Computed values

## monoclinic Zr$_7$P$_4$ [C2/m]
r²SCAN results
number of 4d electrons per zirconium atom in filled states: 3.2
centroid of the occupied Zr 4d PDOS (E$_F$ = 0): -2.04 eV
number of 3p electrons per phosphorus atom in filled states: 3.7
centroid of the occupied P 3p PDOS (E$_F$ = 0): -3.90 eV

## monoclinic HoI$_2$Br [C2/m]
r2SCAN+rVV10 shifted to the HSE06 gap results
n$_∞$: 2.01
high-frequency dielectric constant: 4.03
refractive index n (λ = 589 nm): 2.08
long-wavelength birefringence: 0.071
589 nm birefringence: 0.088
Abbe number V$_d$: 19

## BaSrOSe [Pca21]
r2SCAN+rVV10 results
electric field gradient V$_{zz}$ at Se: 2.88 ×10²¹ V/m²
selenium electric field gradient (EFG) asymmetry parameter: 0.63

## orthorhombic ScZrNi$_2$Al$_4$ [Amm2]
r²SCAN results
C11: 195 GPa
C12: 110 GPa
C13: 69.5 GPa
C22: 236 GPa
C23: 58.2 GPa
C33: 235 GPa